Computed values

## Pca2₁ ZrO2 with 3.12% Be on cation sites, compensated by vacancies on 1.56% of O sites, (111) layer strained biaxially by -2%, random alloy modelled by a single Zr31BeO63 SQS, no domain walls, long axis as 1 and polarization direction as 3, fluorite taken as the nonpolar reference
DFT (r2SCAN) results
remark: not checked against measurements
piezoelectric constant d33,f of a clamped film (along its normal): -3.71 pm/V